rev-vdW-DF2 predicts that the reaction HCHO* → CH2* + O* on Mo(110) precovered with 2.9 (CH3)3CN per nm² (1.75 nm² cell) (remark: this method missed its lab check on clean surfaces' barriers) has an activation energy (E_a) relative to the adsorbed reactant state of 0.43 eV and a reverse activation barrier from the separately adsorbed products of 2.15 eV. optB88-vdW//rev-vdW-DF2 predicts that the reaction Ru(dmpd)2* → Ru(CH3C(CH)CHC(CH2)CH3)(dmpd)* + H* on Ru(10-15) precovered with 1.2 dmpd per nm² (1.69 nm² cell, dmpd: 2,4-dimethylpentadienyl) (remark: the same calculation in rev-vdW-DF2 missed its lab check on clean surfaces' barriers; an adsorbed state may be short-lived) has an activation energy (E_a) relative to the adsorbed reactant state of 0.32 eV. rev-vdW-DF2 predicts that the reaction SiCl4* → SiCl3* + Cl* on Si-terminated CoSi2(111) precovered with 1.3 iPr-amd per nm² (1.49 nm² cell, iPr-amd: N,N'-diisopropylacetamidinate) (remark: this method missed its lab check on clean surfaces' barriers; the saddle is mainly another motion than the bond's breaking) has an activation energy (E_a) relative to the adsorbed reactant state of 0.98 eV and a transition-state energy referenced to the vapour-phase reactant of 0.52 eV. r2SCAN+rVV10//rev-vdW-DF2 gives the reaction RhCl(PF3)2* → Rh(PF3)2* + Cl* on Rh(211) precovered with 7.3 CO per nm² (1.78 nm² cell) (remark: the same calculation in rev-vdW-DF2 missed its lab check on clean surfaces' barriers; it may split as it lands; the slab's lower magnetic state isn't used) an activation energy (E_a) relative to the adsorbed reactant state of 0.15 eV.